Computed values

V2MnRu (Fm-3m), 99Ru Mössbauer spectrum; DFT-r2SCAN; Ru Mössbauer isomer shift with respect to ruthenium metal: 0.23 mm/s; Ru quadrupole coupling constant: 0.00 mm/s
Ni8RuS8 (Fm-3m), 99Ru Mössbauer spectrum; DFT-r2SCAN; Ru Mössbauer isomer shift with respect to ruthenium metal: -0.53 mm/s; Ru quadrupole coupling constant: 0.00 mm/s
Ni5RuAl6 (Cmmm, No. 65), recoil-free γ-ray resonance absorption by ruthenium-99; DFT-r2SCAN; Ru Mössbauer isomer shift with respect to ruthenium metal: -0.30 mm/s; Ru quadrupole coupling constant: -0.12 mm/s; main component Vzz of the EFG tensor at Ru: -1.52 ×10²¹ V/m²; EFG asymmetry parameter η at the Ru site: 0.42
Cs2U3RuO12 (R-3m, No. 166), recoil-free γ-ray resonance absorption by ruthenium-99; DFT-r2SCAN; Ru Mössbauer isomer shift with respect to ruthenium metal: -0.21 mm/s; Ru quadrupole coupling constant: 0.65 mm/s; main component Vzz of the EFG tensor at Ru: 8.42 ×10²¹ V/m²; EFG asymmetry parameter η at the Ru site: 0.01
Ra2LuRuO6 (Fm-3m, No. 225), recoil-free γ-ray resonance absorption by ruthenium-99; DFT-r2SCAN; Ru Mössbauer isomer shift with respect to ruthenium metal: 0.01 mm/s; Ru quadrupole coupling constant: 0.00 mm/s; main component Vzz of the EFG tensor at Ru: 0.03 ×10²¹ V/m²; EFG asymmetry parameter η at the Ru site: 0.00
CrGeRuO6 (P42nm, No. 102), recoil-free γ-ray resonance absorption by ruthenium-99; DFT-r2SCAN; Ru Mössbauer isomer shift with respect to ruthenium metal: -0.02 mm/s; Ru quadrupole coupling constant: 0.22 mm/s; main component Vzz of the EFG tensor at Ru: 2.88 ×10²¹ V/m²; EFG asymmetry parameter η at the Ru site: 0.76
Ca3Ru4Ga4 (I-43m, No. 217), recoil-free γ-ray resonance absorption by ruthenium-99; DFT-r2SCAN; Ru Mössbauer isomer shift with respect to ruthenium metal: -0.20 mm/s; Ru quadrupole coupling constant: -0.52 mm/s; main component Vzz of the EFG tensor at Ru: -6.77 ×10²¹ V/m²; EFG asymmetry parameter η at the Ru site: 0.00
PuRu3B2 (P6/mmm, No. 191), recoil-free γ-ray resonance absorption by ruthenium-99; DFT-r2SCAN; Ru Mössbauer isomer shift with respect to ruthenium metal: -0.16 mm/s; Ru quadrupole coupling constant: 0.74 mm/s; main component Vzz of the EFG tensor at Ru: 9.52 ×10²¹ V/m²; EFG asymmetry parameter η at the Ru site: 0.36